Simulation summary

With dielectric-dependent r2SCAN hybrid on r2SCAN geometries, we obtain for interstitial F at the As core of the 30° Shockley partial in GaAs (gallium arsenide) (F-43m) (Burgers vector 1/6⟨112⟩, line along ⟨110⟩, glide plane (111), core structure: glide set, with its core atoms paired along the line, one defect per 16.0 Å of line) (remark: the same calculation in r2SCAN missed its lab check in Si; includes the potential of a charged line, which depends on the cell) a binding energy to the dislocation (positive if they attract, charge -1) of 1.16 eV.
With HSE06 on r2SCAN geometries, we obtain for Si on Ga's site at the P core of the 30° Shockley partial in GaP (gallium phosphide) (F-43m) (Burgers vector 1/6⟨112⟩, line along ⟨110⟩, glide plane (111), core structure: glide set, with its core atoms paired along the line, one defect per 15.4 Å of line) (remark: the same calculation in r2SCAN missed its lab check in Si; the core shifts or is rebuilt, so it depends on the defects' spacing; includes the potential of a charged line, which depends on the cell) a binding energy to the dislocation (positive if they attract, Fermi level at mid-gap, charge -1 at the core and +1 in the bulk) of 0.27 eV and a binding energy to the dislocation (positive if they attract, charge +1) of 0.09 eV.
Calculations on S on P's site at the P core of the 90° Shockley partial in InP (indium phosphide) (F-43m) (Burgers vector 1/6⟨112⟩, line along ⟨110⟩, glide plane (111), core structure: glide set, with the double-period reconstruction, one defect per 16.7 Å of line) with HSE06 on r2SCAN geometries (remark: the same calculation in r2SCAN missed its lab check in Si; includes the potential of a charged line, which depends on the cell) yield a binding energy to the dislocation (positive if they attract, Fermi level 0.55 eV above the valence band) of -0.01 eV and a binding energy to the dislocation (positive if they attract, Fermi level 1.35 eV above the valence band) of 1.14 eV.
Calculations on interstitial C at the C core of the 90° Shockley partial in SiC (F-43m) (Burgers vector 1/6⟨112⟩, line along ⟨110⟩, glide plane (111), core structure: glide set, with the double-period reconstruction, one defect per 12.3 Å of line) with HSE06 on r2SCAN geometries (remark: the same calculation in r2SCAN missed its lab check in Si) yield a binding energy to the dislocation (positive if they attract, Fermi level at mid-gap, charge 0 at the core and +1 in the bulk) of 5.05 eV, a binding energy to the dislocation (positive if they attract, charge +1) of 4.77 eV and a binding energy to the dislocation (positive if they attract, charge 0) of 5.67 eV.
With HSE06 on r2SCAN geometries, we obtain for Pb on Si's site at the 90° Shockley partial in Si (silicon) (Fd-3m) (Burgers vector 1/6⟨112⟩, line along ⟨110⟩, glide plane (111), core structure: glide set, with the single-period reconstruction, one defect per 15.4 Å of line) (remark: the same calculation in r2SCAN missed its lab check) a binding energy to the dislocation (positive if they attract, Fermi level 0.1 eV above the valence band) of 0.60 eV and a binding energy to the dislocation (positive if they attract, Fermi level 0.98 eV above the valence band) of 0.60 eV.
With RPBE on PBEsol geometries, we obtain for Nb on Ag's site at the 1/2⟨110⟩ edge dislocation in Ag (Fm-3m) (Burgers vector 1/2⟨110⟩, line along ⟨112⟩, glide plane (111), one defect per 9.9 Å of line) (remark: the same calculation in r2SCAN missed its lab check; only the best place tried, as it's hardly bound or is repelled) a binding energy to the dislocation (positive if they attract) of -0.03 eV.
Calculations on Fe on Zn's site at the Se core of the 30° Shockley partial in ZnSe (zinc selenide) (F-43m) (dislocation with b = 1/6⟨112⟩ and u = ⟨110⟩ on the (111) slip plane, lowest-energy core found, one defect per 16.0 Å of dislocation) with r²SCAN (remark: this method missed its lab check in Si) yield a binding energy to the dislocation (positive if they attract, Fermi level 0.59 eV above the valence band) of 0.65 eV and a binding energy to the dislocation (positive if they attract, Fermi level 1.77 eV above the valence band) of 0.15 eV.
With dielectric-dependent r2SCAN hybrid on r2SCAN geometries, we obtain for interstitial H at the Al core of the 90° Shockley partial in AlAs (aluminum arsenide) (F-43m) (Burgers vector 1/6⟨112⟩, line along ⟨110⟩, glide plane (111), core structure: glide set, with the double-period reconstruction, one defect per 16.1 Å of line) (remark: the same calculation in r2SCAN missed its lab check in Si; includes the potential of a charged line, which depends on the cell) a binding energy to the dislocation (positive if they attract, Fermi level at mid-gap, charge +1 at the core and -1 in the bulk) of 2.29 eV.
With GGA-PBEsol, we obtain for Ga on Nb's site at the 1/2⟨111⟩ edge dislocation in Nb (niobium) (Im-3m) (Burgers vector b = 1/2⟨111⟩, ξ = ⟨112⟩, glide on (110), linear defect density of 1 per 8.0 Å) (remark: the same calculation in r2SCAN missed its lab check in other metals) a binding energy to the dislocation (positive if they attract) of 0.42 eV.
Calculations on Ge on Al's site at the threading mixed (a+c) dislocation in AlN (aluminum nitride) (P63mc) (b = (1/3)⟨11-23⟩, u = [0001], gliding on (1-100), lowest-energy core of those found, linear defect density 1/(10.0 Å)) with HSE06 on r2SCAN geometries (remark: the same calculation in r2SCAN missed its lab check in Si; may not be converged with the cell's size) yield a binding energy to the dislocation (positive if they attract, charge +1) of 0.51 eV and a binding energy to the dislocation (positive if they attract, charge -1) of 4.03 eV.
Calculations on P on N's site at the threading edge (a-type) dislocation in GaN (gallium nitride) (P63mc) (Burgers vector 1/3⟨11-20⟩, line along [0001], glide plane (1-100), core structure: 8 ring, one defect per 10.4 Å of line) with HSE06 on r2SCAN geometries (remark: the same calculation in r2SCAN missed its lab check in Si; the clean core has a lower form, which was corrected for; the core shifts or is rebuilt, so it depends on the defects' spacing) yield a binding energy to the dislocation (positive if they attract, Fermi level 0.65 eV above the valence band) of 4.61 eV and a binding energy to the dislocation (positive if they attract, Fermi level 2.84 eV above the valence band) of 3.73 eV.
Calculations on Nb on Pt's site at the 1/2⟨110⟩ 60° dislocation in Pt (platinum) (Fm-3m) (Burgers vector b = 1/2⟨110⟩, ξ = ⟨110⟩, glide on (111), linear defect density of 1 per 8.3 Å) with GGA-PBEsol (remark: the same calculation in r2SCAN missed its lab check in other metals) yield a binding energy to the dislocation (positive if they attract) of 0.11 eV.
Calculations on Ir on Mo's site at the 1/2⟨111⟩ 71° mixed dislocation in Mo (molybdenum) (Im-3m) (Burgers vector b = 1/2⟨111⟩, ξ = ⟨111⟩, glide on (110), linear defect density of 1 per 8.1 Å) with r2SCAN on PBEsol geometries (remark: this method missed its lab check in other metals) yield a binding energy to the dislocation (positive if they attract) of 0.88 eV.
Calculations on Si on Sb's site at the Sb core of the 30° Shockley partial in GaSb (gallium antimonide) (F-43m) (Burgers vector 1/6⟨112⟩, line along ⟨110⟩, glide plane (111), core structure: glide set, with its core atoms paired along the line, one defect per 17.3 Å of line) with HSE06 on r2SCAN geometries (remark: the same calculation in r2SCAN missed its lab check in Si; includes the potential of a charged line, which depends on the cell; an electronic state is unsure) yield a binding energy to the dislocation (positive if they attract, Fermi level 0.1 eV above the valence band) of 0.26 eV and a binding energy to the dislocation (positive if they attract, Fermi level 0.65 eV above the valence band) of 0.26 eV.
Calculations on Te on Ge's site at the 90° Shockley partial in Ge (germanium) (Fd-3m) (Burgers vector 1/6⟨112⟩, line along ⟨110⟩, glide plane (111), core structure: glide set, with the double-period reconstruction, one defect per 16.1 Å of line) with HSE06 on r2SCAN geometries (remark: the same calculation in r2SCAN missed its lab check in Si; an electronic state is unsure) yield a binding energy to the dislocation (positive if they attract, Fermi level 0.04 eV above the valence band) of 0.46 eV and a binding energy to the dislocation (positive if they attract, Fermi level 0.61 eV above the valence band) of 1.17 eV.
With HSE06 on r2SCAN geometries, we obtain for Si on Sb's site at the Sb core of the 30° Shockley partial in AlSb (aluminum antimonide) (F-43m) (Burgers vector 1/6⟨112⟩, line along ⟨110⟩, glide plane (111), core structure: glide set, with its core atoms paired along the line, one defect per 17.5 Å of line) (remark: the same calculation in r2SCAN missed its lab check in Si; includes the potential of a charged line, which depends on the cell) a binding energy to the dislocation (positive if they attract, charge -1) of 0.40 eV.
With RPBE on PBEsol geometries, we obtain for Rh on Ta's site at the 1/2⟨111⟩ 71° mixed dislocation in Ta (tantalum) (Im-3m) (Burgers vector b = 1/2⟨111⟩, ξ = ⟨111⟩, glide on (110), linear defect density of 1 per 8.5 Å) (remark: the same calculation in r2SCAN missed its lab check) a binding energy to the dislocation (positive if they attract) of 0.41 eV.
Calculations on Os on Al's site at the 1/2⟨110⟩ edge dislocation in Al (Fm-3m) (Burgers vector 1/2⟨110⟩, line along ⟨112⟩, glide plane (111), one defect per 9.8 Å of line) with RPBE on PBEsol geometries (remark: the same calculation in r2SCAN missed its lab check) yield a binding energy to the dislocation (positive if they attract) of 0.22 eV.
Calculations on Na on Zn's site at the threading edge (a-type) dislocation in ZnO (P63mc) (Burgers vector 1/3⟨11-20⟩, line along [0001], glide plane (1-100), core structure: 8 ring, one defect per 10.4 Å of line) with HSE06 on r2SCAN geometries (remark: the same calculation in r2SCAN missed its lab check in Si) yield a binding energy to the dislocation (positive if they attract, Fermi level 0.21 eV above the valence band) of 1.38 eV and a binding energy to the dislocation (positive if they attract, Fermi level 2.45 eV above the valence band) of 0.93 eV.
With HSE06 on r2SCAN geometries, we obtain for interstitial B at the Lomer edge dislocation in C (Fd-3m) (Burgers vector 1/2⟨110⟩, line along ⟨110⟩, glide plane (001), core structure: 5/7 ring, one defect per 10.1 Å of line) (remark: the same calculation in r2SCAN missed its lab check in Si; the crystal between the cell's cores is strongly sheared) a binding energy to the dislocation (positive if they attract, Fermi level 0.03 eV above the valence band) of 6.22 eV and a binding energy to the dislocation (positive if they attract, Fermi level 4.49 eV above the valence band) of 8.42 eV.
With r2SCAN on PBEsol geometries, we obtain for interstitial C at the 1/2⟨111⟩ 71° mixed dislocation in W (Im-3m) (Burgers vector 1/2⟨111⟩, line along ⟨111⟩, glide plane (110), one defect per 8.2 Å of line) (remark: this method missed its lab check) a binding energy to the dislocation (positive if they attract) of 1.90 eV.